1. Cs<sub>2</sub>(AsF<sub>6</sub>)Cl [R-3m, #166]: r2SCAN electron density of states mass 1.1 m_e, effective density of conduction states at 300 K 2.8e+19 per cm³, distance to the next conduction band 0.06 eV, hole mass 42 m_e, hole density of states mass 29 m_e, effective density of valence states at 300 K 3.9e+21 per cm³
2. Ag<sub>2</sub>CdMnBr<sub>6</sub> [R3, #146]: r2SCAN+U+rVV10 electron density of states mass 0.25 m_e, effective density of conduction states at 300 K 3.2e+18 per cm³, distance to the next conduction band of its spin 1.01 eV, hole mass 2.7 m_e, hole density of states mass 5.1 m_e, effective density of valence states at 300 K 2.9e+20 per cm³
3. calcium manganese oxide (CaMnO<sub>3</sub>) [Cmcm, #63]: r2SCAN+U electron density of states mass 5.7 m_e, effective density of conduction states at 300 K 3.4e+20 per cm³, distance to the next conduction band of its spin 0.11 eV, distance to the conduction bottom of the other spin 0.58 eV, hole mass 2.8 m_e, hole density of states mass 3.3 m_e
4. CaLaON [P4/mmm, #123]: r2SCAN electron density of states mass 0.50 m_e, effective density of conduction states at 300 K 9e+18 per cm³, distance to the next conduction band 2.25 eV, hole mass 0.63 m_e, hole density of states mass 1.4 m_e, effective density of valence states at 300 K 4.3e+19 per cm³
5. BaZnSiS<sub>4</sub> [Fdd2, #43]: r2SCAN+rVV10 electron density of states mass 0.91 m_e, effective density of conduction states at 300 K 2.2e+19 per cm³, distance to the next conduction band 0.34 eV, hole mass 1.5 m_e, hole density of states mass 3.7 m_e, effective density of valence states at 300 K 1.8e+20 per cm³
6. RbMgRuCl<sub>6</sub> [P312, #149]: r2SCAN+rVV10 electron density of states mass 12 m_e, effective density of conduction states at 300 K 1e+21 per cm³, distance to the next conduction band of its spin 0.00 eV, hole mass 33 m_e, hole density of states mass 16 m_e, effective density of valence states at 300 K 1.6e+21 per cm³
7. RbTlIn<sub>2</sub>Br<sub>8</sub> [I-4, #82]: r2SCAN+rVV10 electron density of states mass 2.4 m_e, effective density of conduction states at 300 K 9.4e+19 per cm³, distance to the next conduction band 0.42 eV, hole mass 4.4 m_e, hole density of states mass 6.9 m_e, effective density of valence states at 300 K 4.5e+20 per cm³
8. Mg<sub>3</sub>Ti<sub>4</sub>(PO<sub>4</sub>)<sub>6</sub> [P-1, #2]: r2SCAN+U electron density of states mass 8.2 m_e, effective density of conduction states at 300 K 5.9e+20 per cm³, distance to the next conduction band of its spin 0.15 eV, distance to the conduction bottom of the other spin 0.58 eV, hole mass 46 m_e, hole density of states mass 14 m_e
9. Cs<sub>2</sub>WOCl<sub>5</sub> [I4mm, #107]: r2SCAN+U+rVV10 electron density of states mass 6.2 m_e, effective density of conduction states at 300 K 3.9e+20 per cm³, distance to the next conduction band of its spin 0.01 eV, hole mass 11 m_e, hole density of states mass 6.4 m_e, effective density of valence states at 300 K 4.1e+20 per cm³
10. Rb<sub>4</sub>SnGeSe<sub>6</sub> [P1, #1]: r2SCAN+rVV10 electron density of states mass 1.7 m_e, effective density of conduction states at 300 K 5.7e+19 per cm³, distance to the next conduction band 0.31 eV, hole mass 3.2 m_e, hole density of states mass 6.3 m_e, effective density of valence states at 300 K 3.9e+20 per cm³
11. YBiO<sub>3</sub> [R3c, #161]: r2SCAN electron density of states mass 1.8 m_e, effective density of conduction states at 300 K 6.1e+19 per cm³, distance to the next conduction band 0.60 eV, hole mass 3.6 m_e, hole density of states mass 5.8 m_e, effective density of valence states at 300 K 3.5e+20 per cm³
12. CsZnScTe2Se [Cmcm]: r2SCAN+rVV10 electron density of states mass 1.2 m_e, effective density of conduction states at 300 K 3.5e+19 per cm³, distance to the next conduction band 0.07 eV, hole mass 0.43 m_e, hole density of states mass 0.92 m_e, effective density of valence states at 300 K 2.2e+19 per cm³
13. B<sub>2</sub>SO<sub>6</sub> [Ibam, #72]: r2SCAN electron density of states mass 0.72 m_e, effective density of conduction states at 300 K 1.5e+19 per cm³, distance to the next conduction band 0.63 eV, hole mass 2.7 m_e, hole density of states mass 2.7 m_e, effective density of valence states at 300 K 1.1e+20 per cm³
14. Cs3SrMn2Br9 [P-3m1]: r2SCAN+U+rVV10 electron density of states mass 0.41 m_e, effective density of conduction states at 300 K 6.5e+18 per cm³, distance to the next conduction band of its spin 0.14 eV, hole mass 3.5 m_e, hole density of states mass 7.0 m_e, effective density of valence states at 300 K 4.7e+20 per cm³
15. Bi<sub>2</sub>Sn<sub>3</sub>Te<sub>6</sub> [R-3m, #166]: r2SCAN+rVV10 electron density of states mass 0.64 m_e, effective density of conduction states at 300 K 1.3e+19 per cm³, distance to the next conduction band 0.07 eV, hole mass 0.32 m_e, hole density of states mass 0.32 m_e, effective density of valence states at 300 K 4.5e+18 per cm³
16. CaCuCl3 [C2/c]: r2SCAN+rVV10 electron density of states mass 0.63 m_e, effective density of conduction states at 300 K 1.2e+19 per cm³, distance to the next conduction band 0.84 eV, hole mass 5.9 m_e, hole density of states mass 12 m_e, effective density of valence states at 300 K 1e+21 per cm³